Compound & System & Functional & Remark & Result \\
\hline
Mn substituting for Al at the coincidence interface of NiAl(110) with Si-terminated 3C-SiC(111) & substituting on the most open Al site, one solute atom per 1.16 nm², matched at 10:14 surface cells, rotated by 10.9°, SiC strained by 1.4% and -0.6% & r2SCAN & not checked against measurements; an idealized interface, with no sites tried inside the SiC & solute segregation energy, referenced to a substitutional site in bulk NiAl (negative values favour segregation) 0.01 eV \\
W occupying a Ni site at the coincidence-site-lattice Σ9 (221)[1-10] symmetric tilt boundary in CsCl-type NiAl & solute concentration at the boundary of 1 atom/0.74 nm² & r2SCAN & not checked against measurements & solute segregation energy to the energetically preferred site from a substitutional site in bulk NiAl (negative if bound) -0.79 eV \\